We ran r²SCAN on tantalum gallium silicide (Ta3Ga2Si4) in Fddd and found that its average energy of a set of vacancies is 2.26 eV.

We ran r²SCAN on the (01-12) surface of Cs3BS3 in R-3c and found that its IE (semilocal DFT) is 3.80 eV and its electron affinity at the semilocal level is 1.17 eV.

We ran r²SCAN on a (331)-oriented surface of Hf-Ta-Ru compound HfTaRu2 in Fm-3m and found that its surface energy γ is 2.32 J/m^2.

We ran r²SCAN on calcium chromium nitride (Ca2CrN3) in P-1 and found that its shear modulus is 54 GPa and its Young's modulus E is 140 GPa.

We ran HSE06 on mercury molybdenum selenide (HgMo2Se4) in P-3m1 and found that its computed energy band gap is 0.81 eV.

When erbium gallium oxide (ErGaO3) in P63cm is calculated with derived from the study of a defect (r²SCAN, against HSE06's band edges), and from the study of self-trapping (r²SCAN, with the carrier's self-interaction removed), the energy to replace an electron hole with H⁺ is -0.96 eV.

When Ac4Co3MoO12 in P21/c is calculated with r²SCAN+U, the net magnetization is 0.00 μB/atom.

When InZn23Cd8NTe31 in P1 is calculated with HSEsol, the ρ is 5.85 g/cm^3 and the decomposition energy (negative if stable) is 29 meV/atom.

We ran r²SCAN on indium hafnium nitride (In3Hf6N4) in R3m and found that its E_form is -1.23 eV atom⁻¹.

We ran r²SCAN+rVV10 on a (10-1)-oriented surface of zinc titanium nitride (ZnTiN2) in P21 and found that its surface energy γ is 1.87 J/m^2.

When the (010) surface of Cd2Al2O5 in Cc is calculated with r²SCAN, the VBM depth below vacuum is 6.28 eV.

When leiteite ZnAs2O4 is calculated with r²SCAN, the E_form is -1.40 eV atom⁻¹.